Calculated properties

Calculations on potassium orthomolybdate (No. 227) with DFT (PBEsol) (remark: doubtful) yield a CBM effective mass of 3.96 m0.

In the lab, unstrained TiO2 (anatase, I41/amd) shows an electron mass of 1 m_e (approximate). With GFN1-xTB (tight binding), we obtain for rutile titanium(IV) oxide (-0.75% biaxial strain in the (001) plane) a CBM effective mass of 1.13 m0.

Calculations on AlGaMg₃O₆ (No. 160) (+1% uniaxial strain along [0001]) with DFT (PBE) yield a CBM effective mass of 0.33 m0.

With DFT-LDA, we obtain for C₂SiZr (No. 8) (remark: doubtful) a CBM effective mass of 1.75 m0.

With r2SCAN meta-GGA, we obtain for ordered Hf₀.₅Zr₀.₂₅Ti₀.₂₅O₂ (No. 111) (-1.5% biaxial strain in the (001) plane) a CBM effective mass of 2.10 m0.

Calculations on TiSiO4 (F-43m) with TASK yield a CBM effective mass of 4.55 m0.

With r2SCAN+rVV10, we obtain for tungstyl chloride (No. 26) (remark: doubtful) a CBM effective mass of 0.67 m0.

With r2SCAN+rVV10, we obtain for SnSi2Ge3 (Cc) (+1.5% biaxial strain in the (001) plane) a CBM effective mass of 0.13 m0.